monoclinic CuO6PaSr2 (P21/c, #14) by r²SCAN → formation energy -2.80 eV atom⁻¹